DFT results

* CH3NC(CH2)NCH3 adsorbed on θ-CuAl2(101) (Al/Cu-terminated): optB88-vdW//rev-vdW-DF2 (remark: the same calculation in rev-vdW-DF2 missed its lab check) formation energy referenced to gas-phase CH4, NH3 and H2 3.42 eV
* P at the In site near the interface of pseudomorphic In0.5Ga0.5As on an InP(001) substrate, 3.8 Å into the InP from interface 1, at a site bonded to 4 P, Fermi level at the VBM of In0.5Ga0.5As, against black P and tetragonal In: HISS (remark: one site in one model; a hybrid's energy for a metal is a doubtful reference; not checked against measurements) E^f (q = +2) 1.91 eV, E^f (q = +1) 2.47 eV, E^f (q = 0) 3.16 eV, E^f (q = -1) 4.63 eV
* O vacancy holding one H in amorphous In-Hf oxide (In:Hf = 5:1), site mean, E_F set to the CBM, μ values = ½E(O2) and ½E(H2): DFT (r2SCAN) (remark: a learned potential made the glass; not checked against measurements) defect formation energy E^f[X^q] for q = +1 3.06 eV
* interstitial H near the interface of pseudomorphic Al0.5Ga0.5N on GaN(0001), 2.4 Å into the Al0.5Ga0.5N from interface 1, the Ga face, (0001), of GaN against Al0.5Ga0.5N, bonded to 1 N at charge +1, bonded to 1 Al + 2 Ga at charge -1, Fermi level at the VBM of GaN, against H2 molecules: DFT (r2SCAN) (remark: one site in one model; not checked against measurements) E^f (q = +1) 0.05 eV, E^f (q = 0) 2.90 eV, E^f (q = -1) 4.24 eV
* N on O's site in amorphous Ga-Zn oxide (Ga:Zn = 1:2), mean over sites, Fermi level at the conduction band minimum, against ½N2 and ½O2: DD-PBE0 (remark: a learned potential made the glass; not checked against measurements, and a related check on crystals missed; a single hole may be bound too weakly) defect formation energy E^f[X^q] for q = 0 4.63 eV
* interstitial molecular N2 in amorphous In-Ga-Zn-O with In:Ga:Zn of 1:1:2, void-adjacent site where it sits as molecular N2 in charge state 0, neither N bonded to a metal, E_F at the CBM, relative to N2 gas: HISS (remark: a learned potential made the glass; not checked against measurements; without dispersion; one site in one model) defect formation energy E^f[X^q] for q = 0 0.86 eV
* oxygen vacancy near the HfO2/GaN(0001) interface, 3.3 Å into amorphous HfO2 from interface 1 (Ga face, (0001), of GaN), site bonded to 4 Hf, E_F at the GaN VBM, relative to O2 molecules: DFT (r2SCAN) (remark: one site in one model; the defect moves or rebonds away from this site; a lower structure may be missing; not checked against measurements) E^f (q = +2) -0.87 eV
* W on Si's site near the interface of SiO2 on Si(001) (model 3), 1.4 Å into the amorphous SiO2 from interface 2, at a site bonded to 4 O, Fermi level at the VBM of Si, against bcc W and Si: hybrid DFT (HSE06) (remark: one site in one model; a lower electronic state wasn't relaxed; not converged with the cell's size; a hybrid's energy for a metal is a doubtful reference; not checked against measurements) E^f (q = +2) 5.52 eV